Computed values

With DFT-PBEsol, we obtain for intermetallic Pt₃Zn₄ [R3̄m] (remark: without LO-TO splitting) a top optical phonon of 224 cm⁻¹.